Calculated properties

formula & space group & theory & result \\
\hline
rhombohedral PdMgSr3O6 & R-3c & GW (G₀W₀@r²SCAN) & calculated minimum direct band gap 4.44 eV; quasi-particle pole strength at the valence band top 0.75; renormalisation factor Z at the conduction-band minimum 0.76; calculated SOC-corrected band gap 4.42 eV; calculated direct gap Eg,dir with spin-orbit coupling included 4.42 eV \\
AgSbCl4 & C2/c & HSE06 & calculated minimum direct band gap 3.64 eV; calculated SOC-corrected band gap 3.32 eV; calculated direct gap Eg,dir with spin-orbit coupling included 3.49 eV \\
triclinic C8H10ClN3O & P-1 & r²SCAN+rVV10 & calculated minimum direct band gap 3.03 eV \\
rhombohedral GdCsS2 & R-3m & HSE06 & calculated minimum direct band gap 3.13 eV \\
monoclinic Np2PaNaO8 & C2 & HSE06 & calculated minimum direct band gap 3.27 eV \\
orthorhombic ordered Mg0.5Zn0.5Te & Pna21 & HSE06 & calculated minimum direct band gap 2.84 eV; calculated SOC-corrected band gap 2.54 eV; calculated direct gap Eg,dir with spin-orbit coupling included 2.54 eV \\
Rb3KAu6S5 & P31m & HSE06 & calculated minimum direct band gap 2.97 eV; calculated SOC-corrected band gap 2.84 eV; calculated direct gap Eg,dir with spin-orbit coupling included 2.88 eV \\
tetragonal Pb2IBrF2 & P4mm & HSE06 & calculated minimum direct band gap 3.00 eV; calculated SOC-corrected band gap 2.57 eV; calculated direct gap Eg,dir with spin-orbit coupling included 2.60 eV \\
triclinic ordered K2Sn0.5Si0.5Se3 & P1 & HSE06 & calculated minimum direct band gap 2.85 eV; calculated SOC-corrected band gap 2.82 eV; calculated direct gap Eg,dir with spin-orbit coupling included 2.84 eV \\
orthorhombic ordered C2NSBr0.5Cl0.5 & Pnma & HSE06 & calculated minimum direct band gap 2.46 eV; calculated SOC-corrected band gap 2.36 eV \\
triclinic Rb2BiCl5O20 & P-1 & r²SCAN & calculated minimum direct band gap 4.98 eV; calculated SOC-corrected band gap 3.80 eV \\
orthorhombic OsPuMg2O8 & Cmmm & HSE06 & calculated minimum direct band gap 1.39 eV \\
trigonal SnHfUS6 & P-31c & r²SCAN+rVV10 & calculated minimum direct band gap 0.11 eV; calculated SOC-corrected band gap 0.00 eV \\
monoclinic ZrBaSiO5 & C2/c & r²SCAN & calculated minimum direct band gap 4.70 eV \\
orthorhombic MoVSr2O6 & Fmm2 & r²SCAN+U & calculated minimum direct band gap 0.79 eV \\
K2InPuCl8 & P2/m & HSE06 & calculated minimum direct band gap 3.45 eV \\
rhombohedral NpHICl & R3m & HSE06 & calculated minimum direct band gap 3.46 eV \\
LiCd2CrF8 & Cmmm & r²SCAN+U & calculated minimum direct band gap 3.67 eV \\
triclinic EuAgRb2F6 & P-1 & HSE06 & calculated minimum direct band gap 2.71 eV \\
orthorhombic AgYCaTeSe2 & Cmcm & HSE06 & calculated minimum direct band gap 1.61 eV; calculated SOC-corrected band gap 1.51 eV; calculated direct gap Eg,dir with spin-orbit coupling included 1.51 eV \\
double perovskite ZrMgLa2O6 & - & HSE06 & calculated minimum direct band gap 5.94 eV; calculated SOC-corrected band gap 5.95 eV \\
Na2Pa2Te5 & Cmce & r²SCAN+rVV10 & calculated minimum direct band gap 0.08 eV; calculated SOC-corrected band gap 0.00 eV \\
monoclinic ordered Rb0.5K0.5InBr2 & P2/m & HSE06 & calculated minimum direct band gap 3.33 eV; calculated SOC-corrected band gap 3.25 eV \\
RbGeNbS5 & P-1 & r²SCAN+rVV10 & calculated minimum direct band gap 1.10 eV \\
tetragonal ordered Rb0.5K1.5O & P-4m2 & HSE06 & calculated minimum direct band gap 3.00 eV; calculated SOC-corrected band gap 2.92 eV \\
orthorhombic NpKO3 & Pnma & r²SCAN+U & calculated minimum direct band gap 1.53 eV; calculated SOC-corrected band gap 1.35 eV \\
triclinic Mo2GaLiO8 & P-1 & HSE06 & calculated minimum direct band gap 5.08 eV; calculated SOC-corrected band gap 5.03 eV \\
monoclinic Sn2MgF6 & P21/c & HSE06 & calculated minimum direct band gap 5.34 eV; calculated SOC-corrected band gap 5.18 eV; calculated direct gap Eg,dir with spin-orbit coupling included 5.29 eV \\
monoclinic PuMnPb2O6 & C2/m & r²SCAN+U & calculated minimum direct band gap 1.34 eV; calculated SOC-corrected band gap 1.20 eV \\
monoclinic NaZn3H2As3O12 & C2/c & r²SCAN & calculated minimum direct band gap 3.47 eV \\
tetragonal CdRb2I2Cl2 & I4/mmm & HSE06 & calculated minimum direct band gap 3.40 eV; calculated SOC-corrected band gap 3.08 eV; calculated direct gap Eg,dir with spin-orbit coupling included 3.08 eV \\
Fr4TlCl5 & I4 & HSE06 & calculated minimum direct band gap 5.15 eV; calculated SOC-corrected band gap 4.81 eV; calculated direct gap Eg,dir with spin-orbit coupling included 4.84 eV \\